Calculated properties

CaYCu₄ [F4̄3m, no. 216]
functional: MACE-MPA-0 (machine-learned potential)
remark: without LO-TO splitting
top optical phonon: 178 cm⁻¹

CsRbOsO₂F₄ [Cm, no. 8], -1.5% biaxial strain parallel to (001)
functional: PBEsol
remark: doubtful
static permittivity: 9

Ca₂ScRuO₆ [Fm3̄m, no. 225]
functional: HSE06
remark: not the ground state
volume: 12 Å³ per atom

Sc₂NbVO₇ [Cm, no. 8]
functional: HSE06
longitudinal speed of sound in a polycrystal: 7.221 km/s
transverse speed of sound in a polycrystal: 3.576 km/s
elastic Debye temperature: 501.8 K

NaTlSe₂ [P6̄m2, no. 187]
functional: SCAN+rVV10
energy of formation: -0.6 eV per atom

Cu₂ZnCdV₂O₈ [C2/m, no. 12]
functional: r2SCAN
calculated band gap: 1.2 eV

BeCd₃S₂Te₂ [Fmm2, no. 42]
functional: r2SCAN
remark: doubtful
static permittivity: 11

SrPtGa [P6₃/mmc, no. 194]
functional: SevenNet-l3i5 (machine-learned potential)
volume: 25 Å³ per atom

Cd₄Se₂STe [Cmmm, no. 65]
functional: HSE06
energy of formation: -0.5 eV per atom

Sn2Ge4SiC [Fmm2]
functional: SevenNet-0 (machine-learned potential)
remark: doubtful: it relaxed to a cell whose proportions differ from the given one's by over 8%; without LO-TO splitting
top optical phonon: 529 cm⁻¹

TiW [Imma, no. 74]
functional: PBEsol
calculated band gap: 0.0 eV

Ta₂CrIr [P4/mmm, no. 123], -1.2% biaxial strain parallel to (001)
functional: PET-OMAD-S (machine-learned potential)
remark: without LO-TO splitting
top optical phonon: 272 cm⁻¹